[r2SCAN] Ni5AlGe3 (P63/mcm), (10-11) surface, no spin: specific surface energy = 1.08 J m⁻²
[r2SCAN+rVV10] SrY2Al2Ge2Te3 (Cm), (112) surface: specific surface energy = 0.70 J m⁻²
[r2SCAN] triclinic TcTa2RhBi12O28(110) surface (P1) (remark: perhaps lowered by a distortion): specific surface energy = 0.56 J m⁻²
[r2SCAN] hexagonal Zn4VZr(10-11) surface (P63mc): specific surface energy = 1.81 J m⁻²
[PBEsol] tetragonal Fe4Ti2GeSi(201) surface (P4/mmm), NM calculation (remark: may be polar): specific surface energy = 3.20 J m⁻²
[optB86b-vdW] tetragonal BiHgLa(001) surface (P4/nmm): specific surface energy = 0.45 J m⁻²
[r2SCAN] tetragonal TaRu2O6(110) surface (P42/mnm): specific surface energy = 1.19 J m⁻²
[PBEsol] Li3Ta8Ir8Al3Sn5 (Pmm2), (001) surface (remark: may be polar): specific surface energy = 2.46 J m⁻²